Computed values

| compound | symmetry | case | theory | remark | result |
|---|---|---|---|---|---|
| NbWSSe3 | P3m1 | As dopant on a Se site (As_Se) (site 3 of 6), with 16.7% arsenic | GFN1-xTB (tight binding) | - | density of states within about 0.4 eV of the Fermi level 0.803 states/eV per atom |
| MoPt2-type WPt2 | - | neutral Pt antisite on the W site (Pt_W), simulation box of 27 atoms | DFT-PBE | - | density of states within about 0.4 eV of the Fermi level 0.614 states/eV per atom |
| InSb | Pa-3 | - | DFT-PBEsol | - | density of states within about 0.4 eV of the Fermi level 0.187 states/eV per atom |
| AlGaP2 | P4/mmm | neutral P interstitial, 32-atom cell | DFT-PBEsol | - | density of states within about 0.4 eV of the Fermi level 0.300 states/eV per atom |
| TiTaNbC3 | Cm | under +0.75% of biaxial strain in the (10-10) plane | DFT (r2SCAN) | - | density of states within about 0.4 eV of the Fermi level 0.305 states/eV per atom |
| MgSnSb2 | R3m | B dopant on a Sn site (B_Sn), 1/7 substitution | DFT (r2SCAN) | - | density of states within about 0.4 eV of the Fermi level 0.247 states/eV per atom |
| delta-MoN | P63mc | - | DFT (LDA) | - | density of states within about 0.4 eV of the Fermi level 0.407 states/eV per atom |
| NaAg2 | Fd-3m | neutral interstitial H atom (H_i), simulation box of 24 atoms | DFT (LDA) | - | density of states within about 0.4 eV of the Fermi level 0.261 states/eV per atom |
| TiNbSi4 | Amm2 | neutral Ti monovacancy (V_Ti), simulation box of 30 atoms | DFT-PBE | - | density of states within about 0.4 eV of the Fermi level 0.322 states/eV per atom |
| CsRbCd8As6 | P2/m | - | DFT-PBE | - | density of states within about 0.4 eV of the Fermi level 0.073 states/eV per atom; energy of mixing from RbCd4As3 and CsCd4As3 in the R-3m structure 1.531 meV/atom |
| Ta2SiGe | Pmm2 | - | DFT (LDA) | - | density of states within about 0.4 eV of the Fermi level 0.405 states/eV per atom |
| RbFe2Bi2 | I4/mmm | Sb dopant on a Bi site (Sb_Bi), with 10% antimony | DFT-PBEsol | - | density of states within about 0.4 eV of the Fermi level 0.529 states/eV per atom; spin polarisation near the Fermi level 1.37 %; net spin moment of the cell 21.88 μB; largest spin moment on one atom 2.231 μB |
| A15 Nb3Ge | - | Ga dopant on a Ge site (Ga_Ge), with 25% gallium | DFT-PBEsol | - | density of states within about 0.4 eV of the Fermi level 1.137 states/eV per atom |
| Si4CGe3 | R3m | In dopant on a Si site (In_Si) (next to 4 Ge), with 6.25% indium | DFT (r2SCAN) | - | density of states within about 0.4 eV of the Fermi level 0.106 states/eV per atom |
| VNb2TaO8 | Cmm2 | - | DFT (r2SCAN) | - | density of states within about 0.4 eV of the Fermi level 0.303 states/eV per atom; spin polarisation near the Fermi level 68.49 %; largest spin moment on one atom 2.306 μB |
| L10 CuPd | - | - | DFT (r2SCAN) | doubtful | density of states within about 0.4 eV of the Fermi level 0.600 states/eV per atom |
| Ag3Sb | Pmmn | Pb dopant on an Ag site (Pb_Ag) (site 1 of 2), with 8.33% lead | DFT-PBE | - | density of states within about 0.4 eV of the Fermi level 0.300 states/eV per atom |
| Ti3TaSi4 | Pmmm | - | DFT-PBE | - | density of states within about 0.4 eV of the Fermi level 0.595 states/eV per atom |
| Cu2SnBi | P-6m2 | - | SCAN | doubtful | density of states within about 0.4 eV of the Fermi level 0.375 states/eV per atom |
| L12 PtNi3 | Pm-3m | - | DFT (r2SCAN) | - | density of states within about 0.4 eV of the Fermi level 1.132 states/eV per atom; spin polarisation near the Fermi level -73.02 %; largest spin moment on one atom 0.905 μB |
| LuNi2Si2 | I4/mmm | neutral Lu-on-Ni antisite, under -1% of biaxial strain in the (001) plane, 25-atom cell | DFT-PBEsol | - | density of states within about 0.4 eV of the Fermi level 0.466 states/eV per atom |
| SiSn | R3m | - | DFT (r2SCAN) | - | density of states within about 0.4 eV of the Fermi level 0.085 states/eV per atom |
| TaNbN2 | Pmm2 | - | DFT-PBE | - | density of states within about 0.4 eV of the Fermi level 0.088 states/eV per atom |
| orthorhombic OsB2 | Pmmn | C dopant on a B site (C_B), with 25% carbon | DFT-PBE | - | density of states within about 0.4 eV of the Fermi level 0.195 states/eV per atom |
| NbN | P-3m1 | C substituting for N, 1 in 18 | DFT-PBEsol | - | density of states within about 0.4 eV of the Fermi level 0.318 states/eV per atom |
| Co2NiSi6 | P-3m1 | neutral interstitial N atom (N_i), simulation box of 36 atoms | DFT-PBE | - | density of states within about 0.4 eV of the Fermi level 0.225 states/eV per atom |
| Sc | Fm-3m | - | LDA (VWN) | doubtful: the k-mesh, or the interpolation on it, may be too coarse | density of states within about 0.4 eV of the Fermi level 1.784 states/eV per atom |
| Ti4C3 | C2/m | neutral C monovacancy (V_C) (5-fold site), +3% biaxial strain in the (10-10) plane, 28-atom supercell | DFT-PBEsol | - | density of states within about 0.4 eV of the Fermi level 0.710 states/eV per atom |
| HfNbSiGeO8 | I-4m2 | - | DFT (LDA) | - | density of states within about 0.4 eV of the Fermi level 0.306 states/eV per atom |
| Si3C | P-4m2 | - | DFT (LDA) | - | density of states within about 0.4 eV of the Fermi level 0.129 states/eV per atom |
| BaCaGa8 | Cmmm | - | DFT-PBEsol | - | density of states within about 0.4 eV of the Fermi level 0.288 states/eV per atom |
| MgAgSb | F-43m | S substituting for Sb, 1 in 8 | DFT (LDA) | - | density of states within about 0.4 eV of the Fermi level 0.187 states/eV per atom |